When the 8-formula-unit perovskite SrHfO3 cell containing 1 Ga and 1 Nb in place of Hf atoms (lowest arrangement found, stress-free, space group P-1, pseudocubic axes a ≤ b ≤ c, single domain at 0 K and fixed strain) is calculated with PBEsol (remark: the same calculation in r2SCAN+rVV10 missed its lab check), the smallest principal static dielectric constant ε_s,min is 30.6, the intermediate principal static relative permittivity is 33.3 and the maximum principal static relative permittivity is 43.4.
When a C atom (bonded to H, 2 C and Co; one of 5 alike) of intact adsorbed CoCp(CO)2 on amorphous Al2O3 with 7.2 F per nm² (coverage 0.90 per nm²) is calculated with PBEsol ΔSCF on r2SCAN+rVV10 geometries (remark: its lab check passed, but had no case like this; one small patch, and a learned potential made the glass; the surface is metastable, as it has a lower form; a bond of the surface opens), the binding energy E_b of the carbon 1s level with respect to the vacuum level of the surface without adsorbates (calibrated to one measured line) is 291.17 eV.
We ran ωB97M-V//ωB97X-D3(BJ) on the gas-phase dissociation W(CO)2(N2)⁺ → W(CO)2⁺ + N2 (remark: not checked against measurements; unsure, as CCSD(T) disagrees; a ground state's spin is unsure) and found that its dissociation energy D_0 is 1.08 eV.
We ran DD-r2SCAN on Te on O's site in β-Ga2O3 [C2/m] (on the O site with 3 Ga neighbours at a mean 1.91 Å, net spin 1 μB at charge +1 and 0 μB at charge 0) (remark: one charge is never the lowest (negative U)) and found that its ε(0/+) − E_v is 2.76 eV and its E_c − ε(0/+) is 2.78 eV.
When the reaction Ru(PhEt)(chd)* + O* → Ru(cyclo[C(CH2CH2)CHCHCHCHCH])(chd)* + OH* on Ru(10-15) (PhEt: ethylbenzene, chd: 1,3-cyclohexadiene) is calculated with RPBE//rev-vdW-DF2 (remark: a bond is so stretched that an adsorbate may be little more than its pieces; the barrier may be far too high, as the path may not begin at the reactant's lowest pose), the reaction barrier referenced to the separately adsorbed reactants is 2.50 eV.
When a free-standing (101) film of 6 cation layers cut from polar orthorhombic (Pmn21) HfO2 (indexed on a 3.4 × 5.1 × 3.8 Å cell, with 1 × (OH⁻ added on the positive face and H⁺ added on the negative face) per 26 Å² cell, faces named by its polarization as cut) is calculated with r2SCAN+rVV10 (remark: not checked against measurements; the film left that phase as it relaxed, and what it became depends on the search), the cation-plane spacing d(1–2), numbered inwards from the face at the positive end of the polarisation is 2.423 Å, the cation-plane spacing d(2–3), numbered inwards from the face at the positive end of the polarisation is 2.508 Å, the cation-plane spacing d(3–4), numbered inwards from the face at the positive end of the polarisation is 2.511 Å, the cation-plane spacing d(4–5), numbered inwards from the face at the positive end of the polarisation is 2.535 Å and the cation-plane spacing d(5–6), numbered inwards from the face at the positive end of the polarisation is 2.501 Å.
We ran ωB97M-V//ωB97X-D3(BJ) on gaseous Sn(OAc)2 (name: bis(acetato)tin) and found that its Sn 5p component of the MO hosting the attached electron after anion rearrangement is 94 % and its spatial extent (rms radius) of the excess-electron orbital in the anion at its rearranged geometry is 2.1 Å.
When wurtzite AlN co-doped with Zn (4.17% of cation sites) and Hf (4.17% of cation sites) (no applied stress, one quasirandom Al44Zn2Hf2N48 supercell, single-domain homogeneous reversal by way of the h-BN-type structure) is calculated with PBEsol (remark: the same calculation in r2SCAN+rVV10 missed its lab check; real films switch at far lower fields), the intrinsic E_c from the steepest slope of the path (forward) is 24.2 MV/cm and the homogeneous-switching coercive field from the path's steepest slope, backward is 24.1 MV/cm.
We ran r2SCAN-D4//ωB97X-D3(BJ) on the gas-phase dissociative ionization e⁻ + Ga(NHMe) → Ga + NHMe⁺ (rearranged) + 2 e⁻ (remark: not checked against measurements) and found that its thermodynamic threshold energy at 0 K is 9.40 eV.
We ran PBEsol on anatase TiO2 with 2 W for Ti and 1 Ti vacancy in 8 formula units (lowest arrangement found, stress-free, space group P2) (remark: not checked against measurements) and found that its lowest zone-centre optical mode frequency (23-atom cell, LO–TO splitting neglected) is 64 cm^-1 and its highest optical phonon frequency at q = 0 (23-atom cell, no non-analytical correction) is 967 cm^-1.
When a two-atom system of uncharged Cr and Re in free space (collision treated classically, repulsive wall only, lowest state found, as a function of relative translational energy) is calculated with scalar-relativistic ωB97M-V (remark: not checked against measurements), the transport cross section at 100 eV is 3.83 Å², the transport cross section at 300 eV is 2.57 Å², the transport cross section at 1000 eV is 1.52 Å² and the transport cross section at 3000 eV is 0.835 Å².
When dissociation of adsorbed CO2 into CO* and O* on Si-terminated CoSi2(111) is calculated with rev-vdW-DF2 (remark: the barrier may be too low, as DFT didn't follow the whole path), the d(C–O) at the transition state for the bond being cleaved is 1.75 Å, the transition-state imaginary-mode wavenumber with immobile slab atoms, sign dropped is 142 cm^-1, the net adsorbate charge at the transition state from Bader analysis is -1.51 e and the zero-point energy correction to the forward activation energy is -0.06 eV.